{"compound": "Lu2Rh2O7", "space_group": "Fd-3m", "method": "r2SCAN", "unscreened plasma energy of free electrons [eV]": 1.55, "lowest plasmon [eV]": 12.37, "sunlight absorbed by an opaque piece [%]": 77, "daylight through a 10 nm film [%]": 84, "mean interband ε2 from 800 to 2500 nm": 4.9}
{"compound": "Hf2NiSi2", "space_group": "P4/mbm", "method": "r2SCAN", "unscreened plasma energy of free electrons [eV]": 2.82, "least unscreened plasma energy over polarisations [eV]": 2.76, "lowest plasmon [eV]": 19.18, "sunlight absorbed by an opaque piece [%]": 47, "daylight through a 10 nm film [%]": 24, "width of hyperbolic range [eV]": 0.00}
{"compound": "Ni3Au2Ga2", "space_group": "R-3m", "method": "r2SCAN", "unscreened plasma energy of free electrons [eV]": 5.81, "least unscreened plasma energy over polarisations [eV]": 5.51, "lowest plasmon [eV]": 13.20, "plasmonic quality −ε1/ε2 at 633 nm": 0.53, "sunlight absorbed by an opaque piece [%]": 36, "daylight through a 10 nm film [%]": 37}
{"compound": "Zr3RuIr2Ga3", "space_group": "P-62m", "method": "r2SCAN", "unscreened plasma energy of free electrons [eV]": 2.58, "least unscreened plasma energy over polarisations [eV]": 2.15, "lowest plasmon [eV]": 17.76, "sunlight absorbed by an opaque piece [%]": 49, "daylight through a 10 nm film [%]": 20, "width of hyperbolic range [eV]": 0.00}